Within LAK with a full core hole on r2SCAN geometries, an O atom (neighbours Ga at 1.83 Å (which has 4 O), Zn at 2.00 Å (4 O), In at 2.05 Å (4 O)) in amorphous InGaZnO4 (defect-free melt-quenched model 7, after rearrangement to a lower-energy configuration, 1 eV broadening, energies calibrated against the measured peak of ZnO) (remark: not checked against measurements; a learned potential made the glass) is found to have an O K-edge XAS peak cross-section (1st of 3 peaks) of 0.95 Mb, an absolute height of the 2nd of 3 peaks in the oxygen K-edge absorption spectrum of 0.99 Mb and an O K-edge XANES peak cross-section (peak 3 of 3) of 0.39 Mb.